DFT results

We ran DD-RSH-CAM on substitutional scandium on the aluminum site in Al$_{7}$InN$_{8}$ (Cm) (ordered compound, not a random alloy, Wyckoff site 2a, 4 × N at d$_{avg}$ = 1.91 Å) and found that its shortest Sc–N bond length, q = +1 is 2.04 angstrom, its Sc dopant offset from the lattice site at q = +1 is 0.06 angstrom, its shortest Sc–N bond length, q = 0 is 2.04 angstrom and its Sc dopant offset from the lattice site at q = 0 is 0.03 angstrom.